{"compound": "In3AgAuPtY3", "space_group": "P3", "system": "neutral Ag on the In site, 27-atom cell", "method": "optPBE-vdW", "remark": "doubtful", "density of states within about 0.4 eV of the Fermi level [states/eV per atom]": 0.495}
{"compound": "UScCsSe5", "space_group": "Cmcm", "method": "OFR2", "density of states within about 0.4 eV of the Fermi level [states/eV per atom]": 0.467, "spin polarisation near the Fermi level [%]": 97.97, "largest spin moment on one atom [μB]": 2.010}
{"compound": "Cu2Sb2Se5", "system": "neutral Se on the Cu site in a sheet, 36-atom cell", "method": "HISS", "density of states within about 0.4 eV of the Fermi level [states/eV per atom]": 0.368}
{"compound": "SnRh4Sc5", "space_group": "P4/mmm", "system": "neutral Sn on the Rh site (site 2 of 2), 40-atom cell", "method": "r2SCAN meta-GGA", "density of states within about 0.4 eV of the Fermi level [states/eV per atom]": 0.451}
{"compound": "Au2CuTe4", "space_group": "C2/m", "method": "GAM", "density of states within about 0.4 eV of the Fermi level [states/eV per atom]": 0.510}
{"compound": "ZnPd14As", "space_group": "Amm2", "method": "r2SCAN+D3(BJ)", "density of states within about 0.4 eV of the Fermi level [states/eV per atom]": 1.004}
{"compound": "Bi2AuLa", "space_group": "P4/nmm", "method": "BEEF-vdW", "density of states within about 0.4 eV of the Fermi level [states/eV per atom]": 0.427}
{"compound": "InCu2Pd", "space_group": "P4/mmm", "method": "rev-vdW-DF2", "density of states within about 0.4 eV of the Fermi level [states/eV per atom]": 0.358}